First-principles data

Within rev-vdW-DF2 on r²SCAN+rVV10 geometries, one Xe atom in OSG (SiCOH) with one methyl group per Si atom (modeled as Si22C22O33H66) (most favorable site in one cell, center to nearest glass atom 1.97 Å before insertion, shortest contact after insertion 3.03 Å for Xe–H) (remark: not checked against measurements; the glass is a bond-switching model) is found to have a solution energy (relative to the free gas, negative if bound) of -0.17 eV.

Within HSE06-D3(BJ)//r²SCAN+rVV10, the reaction O-H* + MoO2(acac)2 → O-MoO(OH)(acac)2* (MoO2(acac)2 = bis(acetylacetonato)dioxomolybdenum) on amorphous WO3 with 4.1 OH per nm² (a model of tungsten's native oxide) (1.46 nm² cell) (remark: r2SCAN+rVV10 missed its lab check on barriers; a lower path may exist; one patch of a glass that a learned potential made) is found to have an activation barrier relative to the adsorbed state of 0.78 eV and a transition-state energy relative to the separated reactants of -0.71 eV.

A Ga atom (bonded to 4 O at 1.81 to 1.92 Å) (the lower in coupling of 2 such) in a-InGaZnO (In:Ga:Zn = 1:3:2) (no defects, quench #5) was studied in r²SCAN with semicore states (remark: such values missed their lab check; a learned potential made the glass), where its ⁷¹Ga C_Q equals 19.9 MHz.

The Si_Al defect in alpha-aluminium oxide (N_defect = 1e20 cm^-3, charge state -1, free-carrier scattering omitted) was studied in HSE06 (partly with r²SCAN force constants) + T-matrix and Boltzmann transport (remark: the same calculation in r2SCAN missed its lab check on dopants that give free carriers; the defect's scattering is probably a little low), where its κ_L (⊥ c, 300 K) equals 27.0 W/(m·K) and its lattice thermal conductivity along the c axis at room temperature equals 27.2 W/(m·K).

Within r²SCAN+rVV10, the reaction [C4H9O3P]H* + Hf(NEtMe)4 → [C4H9O3P]Hf(NEtMe)3* + HNEtMe (Hf(NEtMe)4 = tetrakis(ethylmethylamido)hafnium) at a full inhibitor layer of butylphosphonic acid (bound by BuPO3H2 → PC4H10O3* + ½ H2; 5.4 per nm²), less one molecule per cell, on bare (111) face of copper (lateral cell area: 1.48 nm²) (remark: not checked against measurements; a chelated product may be lower; a product has no bond to the surface, and might desorb; the reference layer relaxed to a lower form; the separated products may be too high) is found to have an energy of the separated products relative to the separated reactants of 0.75 eV.

a single Mo adatom on Mo(110) with Pd in a quarter of its top layer was studied in r²SCAN+rVV10 (remark: the added element's arrangement is assumed), where its minimum adatom–Mo distance at the TS of the lowest-barrier hop equals 2.20 Å, its transition-state height above the clean surface's topmost atom, for the lowest-barrier hop equals 1.75 Å, its Bader partial charge at the lowest-barrier hop's transition state equals 0.16 e and its abs(μ_spin) on the adatom (Hirshfeld, easiest-hop saddle) equals 1.24 Bohr magnetons.

Within HSE06 on r²SCAN geometries, an In atom (bonded to 5 O; to 6 O without the defect; 3.89 Å from the defect) at an O vacancy (charge +2; the missing O was bonded to 2 In and 1 Zn; nearest metals In at 2.1 Å, Zn at 2.2 Å, In at 2.6 Å, In at 3.3 Å and In at 3.4 Å) in a-InGaZnO (In:Ga:Zn = 10:1:1) (remark: such values missed their lab check, which had only other elements; a learned potential made the glass) is found to have a ¹¹⁵In quadrupolar coupling constant C_Q of 164 MHz.

A C atom (in C5H5Hf; bonded to H, 2 C and Hf; one of 5 alike) of the adsorbed product of the step O-H* + (O)2Hf(C5H5)(NMe2)* → (O)3Hf(C5H5)* + HNMe2 (earlier: HfCp(NMe2)3 binds at O-H and loses NMe2 as HNMe2, then the grafted group loses NMe2 as HNMe2 to another O-H) on hydroxylated monoclinic HfO2(-111), with 2.3 terminal OH and 2.3 bridging OH per nm² (coverage 0.76 per nm²) was studied in r²SCAN on r²SCAN+rVV10 geometries (remark: the product may have lower forms), where its net Bader charge of the carbon atom in the ground state equals -0.14 e, its Bader charge of C with the core hole (hole charge included) equals -1.26 e, its ΔN_Bader of the adsorbate (core-hole state minus ground state, overestimates charge transfer) equals 0.21 and its max–min spread in initial-state C 1s chemical shifts among like atoms equals 0.06 eV.

Within r²SCAN, an O atom (bonded to 1 Ga and 3 Zn; 2.54 Å from the defect) at interstitial H (charge +1; as a hydroxyl; nearest metals Ga at 2.4 Å, Zn at 2.4 Å, Zn at 2.6 Å, Ga at 3.2 Å and Zn at 3.4 Å) in a-InGaZnO (In:Ga:Zn = 1:3:6) (remark: not checked against measurements; a learned potential made the glass; without the cell's charged background, about 0.2 eV higher per unit of positive charge; with the core hole its sign may differ) is found to have an O 1s XPS binding energy shift (initial-state approximation) referenced to the mean of all O sites in the defect-free film of 0.15 eV and an initial-state chemical shift of the O 1s XPS binding energy from the same atom's defect-free value of 0.01 eV.

Within transition-state theory on r²SCAN+rVV10, the reaction O-H* + Mo(NtBu)2(NMe2)2 → O-Mo(NtBu)2(NMe2)* + HNMe2 (Mo(NtBu)2(NMe2)2 = bis(tert-butylimido)bis(dimethylamido)molybdenum) on hydroxylated m-ZrO2(-111) slab carrying 4.5 bridging OH per nm² (cell footprint 1.33 nm², gas pressure set to 10 Pa) (remark: this method missed its lab check on sticking probabilities; a lower path may exist; includes a rearrangement of the surface) is found to have a k_B T² d ln k/dT for the reaction from the adsorbed state at 250 °C of 0.58 eV, a log10 A (s⁻¹), reaction from the adsorbed state, 250 °C of 13.2 and a log10 of the forward rate constant from the adsorbed state (s⁻¹) at 250 °C of 7.5.

The reaction HfCl4 → HfCl3* + Cl* at a full inhibitor layer of butylamine (bound by BuNH2 → C4H10N* + ½ H2; 6.1 per nm²), less one molecule per cell, on bare (110) face of tungsten (lateral cell area: 1.48 nm²) was studied in rev-vdW-DF2//r²SCAN+rVV10 (remark: not checked against measurements; the inhibitors move aside, over an unknown barrier), where its reaction energy from the separated reactants to the adsorbed products equals 0.47 eV.

The Y_Si defect in silicon (q = +1) was studied in r²SCAN (remark: such values missed their lab check; one k-point can split like atoms by about 0.3 eV; the frozen core may make Si's shifts 10 to 20% too large), where its initial-state contribution to the Si 2p XPS binding-energy shift from the pristine crystal, averaged over 2 atoms 2.7 Å from the defect centre equals 0.39 eV, its initial-state contribution to the Si 2p XPS binding-energy shift from the pristine crystal, averaged over 2 atoms 2.9 Å from the defect centre equals -0.48 eV, its initial-state contribution to the Si 2p XPS binding-energy shift from the pristine crystal, averaged over 4 atoms 3.3 Å from the defect centre equals 0.59 eV, its initial-state contribution to the Si 2p XPS binding-energy shift from the pristine crystal, averaged over 2 atoms 3.7 Å from the defect centre equals 0.60 eV, its initial-state contribution to the Si 2p XPS binding-energy shift from the pristine crystal, averaged over 2 atoms 4.0 Å from the defect centre equals 0.11 eV and its initial-state contribution to the Si 2p XPS binding-energy shift from the pristine crystal, averaged over 2 atoms 4.2 Å from the defect centre equals 0.39 eV.